{"formula": "hexagonal SrLi2", "sg": "P6/mmm, hexagonal", "xc": "DFT-HSE06", "computed band gap E_g [eV]": 0.00}
{"formula": "tetragonal CdHgTe2", "sg": "P-4m2, tetragonal", "xc": "SOGGA11-X", "computed band gap E_g [eV]": 2.21}
{"formula": "orthorhombic CSi2", "sg": "Imm2, orthorhombic", "xc": "DFT-HSE06", "computed band gap E_g [eV]": 0.00}
{"formula": "tetragonal Mg2NbPd3", "sg": "P4/mmm, tetragonal", "xc": "DFT-HSE06", "computed band gap E_g [eV]": 0.00}
{"formula": "monoclinic tungsten oxytribromide", "sg": "C2/m, monoclinic", "xc": "DFT-HSE06", "computed band gap E_g [eV]": 0.00}
{"formula": "tetragonal sodium niobate", "sg": "P4mm, tetragonal", "experiment": "NaNbO3 (Pbcm): band gap = 3.48 eV", "xc": "sX-LDA", "computed band gap E_g [eV]": 2.95}
{"formula": "ZrTe2S6", "sg": "C2/m", "xc": "r²SCAN0", "computed band gap E_g [eV]": 2.13}
{"formula": "monoclinic Au4H4SeS3", "sg": "Cm, monoclinic", "case": "(100)-plane biaxial strain: -2.4%", "xc": "DFT (LDA)", "computed band gap E_g [eV]": 1.25}
{"formula": "tetragonal PdAuAgCu", "sg": "P4mm, tetragonal", "xc": "DFT-r2SCAN", "computed band gap E_g [eV]": 0.00}
{"formula": "Sc3PdO", "sg": "I4/mcm", "xc": "DFT-HSE06", "computed band gap E_g [eV]": 0.00}
{"formula": "orthorhombic GaIn2BP4", "sg": "Amm2, orthorhombic", "xc": "DD-r²SCANH", "computed band gap E_g [eV]": 0.99}
{"formula": "monoclinic WTlOBr4", "sg": "C2/m, monoclinic", "case": "(100)-plane biaxial strain: +0.8%", "xc": "DFT-HSE06", "computed band gap E_g [eV]": 0.00}
{"formula": "CaAg4P2", "sg": "Cmmm", "case": "at 5 GPa", "xc": "DFT-HSE06", "computed band gap E_g [eV]": 0.00}
{"formula": "tetragonal BaMg6Al2", "sg": "P4/mmm, tetragonal", "xc": "DFT-HSE06", "computed band gap E_g [eV]": 0.00}
{"formula": "rhombohedral cesium hexafluoroosmate(V)", "sg": "R-3, rhombohedral", "case": "-3% uniaxial strain parallel to [1-100]", "xc": "DFT-HSE06", "computed band gap E_g [eV]": 3.70}
{"formula": "trigonal NaLiMgTe2", "sg": "P3m1, trigonal", "xc": "vdW-DF2", "computed band gap E_g [eV]": 1.77}
{"formula": "tetragonal Mn4Al3GaGe4", "sg": "I4mm, tetragonal", "xc": "DFT-r2SCAN", "computed band gap E_g [eV]": 0.00}
{"formula": "Mg3CdHg2S6", "sg": "C2/m", "xc": "DSH", "computed band gap E_g [eV]": 2.97}
{"formula": "pyrite-type SiN2", "case": "(001)-plane biaxial strain: -2.4%", "xc": "DFT-r2SCAN", "computed band gap E_g [eV]": 5.94}
{"formula": "BaIn2Ga2", "sg": "I4/mmm", "case": "+3.6% biaxial strain in the (110) plane, other dimensions held", "xc": "DFT-HSE06", "computed band gap E_g [eV]": 0.00}
{"formula": "trigonal Cd2Mg2STe3", "sg": "P3m1, trigonal", "xc": "DFT-HSE06", "computed band gap E_g [eV]": 1.93}
{"formula": "monoclinic Sn2PtS6", "sg": "C2/m, monoclinic", "xc": "rev-vdW-DF2", "computed band gap E_g [eV]": 0.85}
{"formula": "alpha-SnSe", "sg": "Pnma", "case": "-1.6% uniaxial strain along [100]", "experiment": "unstrained SnSe (Pnma): band gap = 0.9 eV (approximate)", "xc": "GW (G₀W₀@r²SCAN)", "computed band gap E_g [eV]": 1.04}
{"formula": "orthorhombic Ba3SrSSe3", "sg": "Pmmm, orthorhombic", "xc": "r²SCAN+D3(BJ)-ATM", "computed band gap E_g [eV]": 2.40}